{"formula": "GaN(0001) with 5.7 × 10¹⁴ HCl/cm² adsorbed on an initial termination of 75% Ga–OH and 25% Ga–H2O", "case": "1.05 nm² supercell", "xc": "r2SCAN+rVV10", "remark": "a rebuilt layer, which a real surface needn't reach; the polar slab has an unscreened field; the starting surface has a lower form", "mean Bader charge (added Cl bonded to 1 Ga) [e]": -0.64, "mean Cl-Ga bond length (added Cl bonded to 1 Ga) [Å]": 2.203}
{"formula": "H-free a-SiO_xC_y with 9 at.% C (cell composition Si42C10O64)", "case": "reaction Si-O + H2O → Si-OH + H-O of one molecule with one Si-O bond, single reaction site picked for a low TS: breaking bond 1.67 Å, first shell of attacked Si 4 O, first shell of leaving O 2 Si, angle at leaving atom 133°", "xc": "r2SCAN+rVV10", "remark": "this method missed its lab check on reaction energies; the glass is a bond-switching model", "free energy of reaction (each gas at 1 bar, 25 °C) [eV]": -1.06, "free energy of reaction (each gas at 1 bar, 400 °C) [eV]": -0.44, "free energy of reaction (each gas at 1 bar, 900 °C) [eV]": 0.34}